Calculated properties

At the DFT-HSE06 level, the (001) facet of F6SnSr (Fm-3m) (4.4 Å thick film) shows an avg. NN distance r_NN of 2.021 Å, a distance between the top and bottom atomic planes of the slab of 3.817 Å and a shortest interatomic distance d_min of 1.909 Å.
According to DFT (LDA), a Hf_{Zr} center in N2NbZr (P63mc) (12.5% Hf-doped) (remark: doubtful: the cells may differ in a second way, such as a distortion that only some of them made, so their differences needn't come from the stated change) has an average DOS within approximately ±0.4 eV of the Fermi level of 0.367 states/eV per atom.
At the DFT-HSE06 level, the (001) facet of Cr2S4Zr (C2/m) (10.8 Å thick film) shows a net magnetization of 1.03 μ_B/atom.
According to DFT-r2SCAN, the (100) surface of Co2Pt (C2/m) (7.7 Å film) has a workfunction of 4.72 eV.
At the HSEsol level, the (110) facet of NZnZr3 (Cmcm) (6.4 Å thick film) shows a theoretical VBM–CBM gap of 0.00 eV.
According to r²SCAN+rVV10, Ag substituting for In (site 1 of 2) in CrAu12In3 (P4/mmm) (1 in 6) has an average DOS within approximately ±0.4 eV of the Fermi level of 0.330 states/eV per atom, a spin polarization near E_F of 1.30 %, a total spin moment per cell of 8.874 μB and a largest local magnetic moment (spin contribution) of 4.020 μB.
According to SCAN+rVV10, the (10-10) facet of KTe2Y (R-3m) (7.7 Å thick film) has an ionisation energy of 4.62 eV.
At the DFT-r2SCAN level, the (11-20) facet of Ag3Al3Co (R3m) (7.1 Å thick film) shows a net magnetization of 0.25 μ_B/atom.
At the HSEsol level, a Ta_{Nb} center (site 3 of 3) in a sheet of Nb3ReSe8 (on 1 of 9 sublattice sites) shows a total spin moment per cell of 0.000 μB and a largest local magnetic moment (spin contribution) of 0.373 μB.
According to HISS, Be2Ru (P63/mmc) has an average DOS within approximately ±0.4 eV of the Fermi level of 0.415 states/eV per atom.
At the DFT (LDA) level, a slab cut parallel to the (100) plane of Al3O6Y (thickness t ≈ 10 Å (ordered-cell indices), In substitution at the outermost Al sites) (remark: doubtful: the cells may differ in a second way, such as a distortion that only some of them made, so their differences needn't come from the stated change) shows an ionisation energy of 5.28 eV.
At the DFT-PBEsol level, BaPdO3 (P63mc) (remark: doubtful) shows a harmonic mean of the directional hole effective masses of 3.161 m0.